KNb3S6 (P6322); DFT (r2SCAN); magnetic moment per atom: 0.1 Bohr magnetons per atom
tetragonal LuHfN<sub>2</sub> (I4<sub>1</sub>/amd, #141); DFT (r2SCAN); magnetic moment per atom: 0.0 Bohr magnetons per atom
Li3TiS3I (Pm); r²SCAN+rVV10; magnetic moment per atom: 0.0 Bohr magnetons per atom
triclinic NbO<sub>2</sub>Cl<sub>2</sub> (P-1, #2); r²SCAN+D4; magnetic moment per atom: 0.0 Bohr magnetons per atom
LiInBi2 (P4/mmm); r²SCAN+rVV10; magnetic moment per atom: 0.0 Bohr magnetons per atom
orthorhombic NaInSiO<sub>4</sub> (Pnma, #62); r²SCAN+rVV10; magnetic moment per atom: 0.0 Bohr magnetons per atom
monoclinic cesium metaarsenite (C2/m, #12); r²SCAN+rVV10; magnetic moment per atom: 0.0 Bohr magnetons per atom
BaOs2As2 (I4/mmm); DFT (LDA); magnetic moment per atom: 0.0 Bohr magnetons per atom
cubic Li<sub>2</sub>AuSn (F-43m, #216); DFT-PBEsol; magnetic moment per atom: 0.0 Bohr magnetons per atom
orthorhombic Ge<sub>2</sub>(SH)<sub>2</sub>S<sub>3</sub> (Fdd2, #43); r²SCAN+rVV10; magnetic moment per atom: 0.0 Bohr magnetons per atom
tetragonal Ba<sub>2</sub>PoO<sub>4</sub> (I4/mmm, #139); hybrid DFT (HSE06); magnetic moment per atom: 0.0 Bohr magnetons per atom
hexagonal La<sub>2</sub>Ni<sub>2</sub>I (P-6m2, #187); r²SCAN+rVV10; magnetic moment per atom: 0.0 Bohr magnetons per atom
tetragonal Li<sub>2</sub>BeCl<sub>4</sub> (I-4, #82); DFT (r2SCAN); magnetic moment per atom: 0.0 Bohr magnetons per atom
orthorhombic yttrium fluoride (Cmcm, #63); DFT (r2SCAN); magnetic moment per atom: 0.0 Bohr magnetons per atom
orthorhombic Ca<sub>3</sub>ErGa<sub>2</sub> (Pmn2<sub>1</sub>, #31); DFT (r2SCAN) (remark: 4f moments left out); magnetic moment per atom: 0.0 Bohr magnetons per atom
cubic Fr<sub>2</sub>NaAlI<sub>6</sub> (Fm-3m, #225); r²SCAN+rVV10; magnetic moment per atom: 0.0 Bohr magnetons per atom
tetragonal CuBeP (P4/nmm, #129); DFT (r2SCAN); magnetic moment per atom: 0.0 Bohr magnetons per atom
cubic YZn<sub>2</sub>In (Fm-3m, #225); DFT (r2SCAN); magnetic moment per atom: 0.0 Bohr magnetons per atom
calcium lanthanum technetium silicide CaLaTc4Si4 (P4/nmm, No. 129); DFT (r2SCAN) (remark: the magnetic order is undecided); magnetic moment per atom: 0.1 Bohr magnetons per atom
rhombohedral LiNiAs (R-3m, #166); DFT (r2SCAN); magnetic moment per atom: 0.0 Bohr magnetons per atom
tetragonal CrSnO<sub>2</sub>F (P4mm, #99); r²SCAN+rVV10; magnetic moment per atom: 0.0 Bohr magnetons per atom
tetragonal Dy<sub>2</sub>InGe<sub>2</sub> (P4/mbm, #127); DFT (r2SCAN) (remark: 4f moments left out); magnetic moment per atom: 0.0 Bohr magnetons per atom
tetragonal BaMgGa (P4/nmm, #129); DFT (r2SCAN); magnetic moment per atom: 0.0 Bohr magnetons per atom
cubic ZrCu<sub>2</sub>Zn (Fm-3m, #225); DFT (r2SCAN); magnetic moment per atom: 0.0 Bohr magnetons per atom